Calculated properties

When Si_Ge (site 1 of 2) in TiHfGe2O8 (No. 3) (1 out of 8) is calculated with HSE12+SOC, the calculated largest Eg near the Fermi energy is 4.912 eV and the calculated energy separation between the highest filled and lowest empty states is 4.912 eV.

When neutral V_Sn (site 3 of 3) in hafnium tin oxide HfSn3O8 (No. 8) (36-site supercell, all Δμ = 0 relative to the elemental phases) is calculated with PBEsol, the formation energy is 11.77 eV.

When the (010) surface of InSb2Se (P-1) (14.0 Å film) is calculated with BLYP, the electron affinity (EA) is 3.60 eV.

We ran PBEsol on ordered ZnAs0.25P1.75 (No. 1) and found that its directionally averaged hole effective mass (harmonic mean) is 0.419 mₑ, its median optical transition energy is 4.166 eV and its excess enthalpy over a mechanical mixture of Pna21 ZnP2 and Pna21 ZnAs2 is 10.51 meV atom⁻¹.

When NbCr2W2 (Cm) is calculated with HSE06 (remark: doubtful: it includes the strain energy of another functional's geometry), the ΔEf is 0.46 eV/atom.

When the (110) surface plane of strontium tin telluride SrSn2Te3 (No. 26) (film 12.1 angstroms in thickness) is calculated with BEEF-vdW, the calculated E_gap is 1.12 eV.

When the (110) surface plane of barium scandium gold telluride BaScAuTe3 (No. 63) (film 12.5 angstroms in thickness) is calculated with HSEsol (remark: doubtful: the cells may differ in a second way, such as a distortion that only some of them made, so their differences needn't come from the stated change), the calculated E_gap is 1.51 eV.

We ran r²SCAN on HgCd2SSe2 (No. 119) and found that its calculated E_gap is 0.49 eV.

We ran HSE06 on YAgS2 (P3m1) and found that its a-axis length is 4.032 Å, its unit-cell parameter c is 6.676 Å, its mass per unit volume is 4.609 g cm⁻³, its average nearest-neighbor distance ⟨dNN⟩ is 2.578 Å and its Y–neighbour distance averaged over the 6 closest atoms is 2.747 Å.

When In_Pd in Zr-Pt-Pd-Zn compound Zr3PtPd2Zn3 (No. 157) (1 out of 6) is calculated with LDA (remark: doubtful: it includes the strain energy of another functional's geometry), the substitution energy is 1.21 eV.

We ran GW (G0W0@HSE06) on ordered In0.5Ga0.5S (No. 140) (remark: doubtful) and found that its calculated E_gap is 0.83 eV.

When neutral V_Ir (site 1 of 2) in Ti-Ir-Al compound Ti6Ir7Al16 (No. 225) (29-site supercell, all Δμ = 0 relative to the elemental phases) is calculated with r²SCAN+rVV10 (remark: doubtful: it includes the strain energy of another functional's geometry), the formation energy is 3.21 eV.